Computed values

FePd in I41/amd, (101) surface / DFT (r2SCAN) / surface formation energy: 1.8 J m-2